r2SCAN+rVV10 gives BaCu2SiTe2Se2 (P3121) a shear modulus of 27 GPa and an elastic modulus of 67 GPa. r2SCAN predicts that BaReO4 (Cmcm) has a shear modulus of 58 GPa and an elastic modulus of 146 GPa. r2SCAN predicts that CaYMgTaO6 (Pc) has a shear modulus of 87 GPa and an elastic modulus of 222 GPa. r2SCAN gives Li5BiMgSn5O16 (C2221) a shear modulus of 59 GPa and an elastic modulus of 145 GPa. r2SCAN predicts that Ru2O5 (P42/mnm) has a shear modulus of 27 GPa and an elastic modulus of 70 GPa. r2SCAN+rVV10 predicts that SrLaTe2 (P4/mmm) has a shear modulus of 27 GPa and an elastic modulus of 68 GPa. r2SCAN predicts that Ni6Cu3Ga2Si (Immm) has a shear modulus of 77 GPa and an elastic modulus of 206 GPa. r2SCAN gives cubic perovskite YRh3B a shear modulus of 93 GPa and an elastic modulus of 240 GPa. r2SCAN gives Zn3BeAl8O16 (P-4m2) a shear modulus of 116 GPa and an elastic modulus of 296 GPa. r2SCAN predicts that Sc4As3Se (Cmmm) has a shear modulus of 63 GPa and an elastic modulus of 154 GPa. r2SCAN gives RhIr4 (I4/m) a shear modulus of 224 GPa and an elastic modulus of 556 GPa. r2SCAN+rVV10 gives Tc5Ge2As5 (P-4n2) a shear modulus of 98 GPa and an elastic modulus of 249 GPa. PBEsol gives ScHf4Te4 (I4/m) a shear modulus of 42 GPa and an elastic modulus of 108 GPa. r2SCAN gives Ca2Nb3Ge4 (Pnma) a shear modulus of 63 GPa and an elastic modulus of 159 GPa. r2SCAN+rVV10 predicts that L12 Cu3Ag (Pm-3m) has a shear modulus of 50 GPa and an elastic modulus of 136 GPa. r2SCAN+rVV10 gives Cs3MgCl5 (I4/mcm) a shear modulus of 9 GPa and an elastic modulus of 24 GPa. r2SCAN+rVV10 gives Zn2GeTe4 (I-4) a shear modulus of 23 GPa and an elastic modulus of 57 GPa. r2SCAN predicts that Rh5In3 (Cmmm) has a shear modulus of 57 GPa and an elastic modulus of 155 GPa. r2SCAN predicts that RbSrBO3 (P213) has a shear modulus of 8 GPa and an elastic modulus of 23 GPa. r2SCAN predicts that Mg3MnNi5 (P-3m1) has a shear modulus of 63 GPa and an elastic modulus of 161 GPa. r2SCAN+rVV10 predicts that Zr6Te5 (Amm2) has a shear modulus of 47 GPa and an elastic modulus of 114 GPa. r2SCAN predicts that Y4Ni3Ge (Pmm2) has a shear modulus of 25 GPa and an elastic modulus of 67 GPa. r2SCAN+rVV10 predicts that CuTaW3Mo3S14 (R3) has a shear modulus of 41 GPa and an elastic modulus of 103 GPa. r2SCAN gives LuCuO2 (R-3m) a shear modulus of 40 GPa and an elastic modulus of 108 GPa.